Formula	Symmetry	Case	Functional	Result	expt.
InGa2As3	C2221	(110) surface, 5.5 Å film	r²SCAN	γ$_{surf}$ 0.8 J/m²	-
Ag$_2$PdCoF$_6$(110) surface	P$\bar{1}$, No. 2	t$_{film}$ = 12.8 Å	r²SCAN	net magnetization 0.3 μB per atom	-
WMoRh2	Pmm2	-	rMS-RPBEl	density of states N(E) averaged over approximately E$_F$ ± 0.4 eV 0.759 states/eV per atom	-
TaAlB(001) surface	Cmcm, No. 63	t$_{film}$ = 4.6 Å	GGA-PBEsol	calculated energy gap 0.0 eV	-
wurtz-kesterite Cu$_2$ZnSiS$_4$	-	Si-site B, 1 out of 4	HSE	calculated largest energy gap near the Fermi level 3.099 eV; calculated occupied-unoccupied gap 0.000 eV	undoped Cu2ZnSiS4 (orthorhombic wurtz-stannite, Pmn21): optical gap = 3.25 eV (optical band edge)
NiCuAl$_2$	Fm$\bar{3}$m, No. 225	-	r²SCAN+rVV10	volume per atom 12 Å³/atom	-
Hf$_3$ZrS$_8$	R$\bar{3}$m, No. 166	-	r²SCAN+D3(BJ)	formation energy per atom -1.9 eV atom⁻¹	-
RuRhNi$_2$	I$\bar{4}$m2, No. 119	-	PET-OMat-S (machine-learned potential)	bulk modulus 241 GPa	-